Formula, Space group, System, Method, Result
M'-LuTaO4, -, -, r2SCAN+rVV10, formation energy per atom -3.58 eV/atom
Rb3Mo7S14Cl3, P1, -, r2SCAN+rVV10, formation energy per atom -1.24 eV/atom
Li3RuO4, P2/c, -, r2SCAN+rVV10, calculated VBM–CBM gap 1.46 eV
InAlSnCl6, Pc, -, DFT-r2SCAN, average volume per atom 33.3 Å3/atom
NiO2, R-3m, -, "r2SCAN+U, from the elastic constants", compressional wave speed in the polycrystal 4.99 km/s; shear-wave speed in the polycrystal 2.95 km/s; Debye characteristic temperature from elastic data 251 K
Li3MnCl5, P2/m, -, r2SCAN+U, density 2.31 g/cm3; formation energy with respect to competing phases 67 meV atom⁻¹
SrZnIn2Se4, Cmc2_1, -, r2SCAN+rVV10, net magnetic moment μ 0.00 Bohr magnetons per atom
Sr3Rh2Si3O12, Ia-3d, -, DFT-r2SCAN, average volume per atom 11.9 Å3/atom
CuZnMn3O8, Cm, -, DFT-PBE, largest local moment 2.39 μ_B; spontaneous magnetization 0.00 T; energy of the lowest non-ferromagnetic order relative to the ferromagnetic state -5 meV per magnetic atom
TiNb3Ru4, Im-3m, -, DFT-PBE, calculated VBM–CBM gap 0.00 eV
Ac2NCl3, Ibam, -, r2SCAN+rVV10, formation energy per atom -2.60 eV/atom
RbNbO3, I4/mmm, no spin, DFT-r2SCAN, calculated direct gap Eg^dir 4.83 eV
CuMnVO4, Cmcm, -, DFT-PBE, density 4.76 g/cm3; formation energy with respect to competing phases 87 meV atom⁻¹; cohesive energy Ec 5.29 eV/atom
LaPdSbO6, P312, -, r2SCAN+rVV10, average volume per atom 13.7 Å3/atom
RbMnCl4, Amm2, -, r2SCAN+U+rVV10, net magnetic moment μ 0.67 Bohr magnetons per atom
Na5P3S10, C2, -, DFT-HSE06, calculated VBM–CBM gap 3.25 eV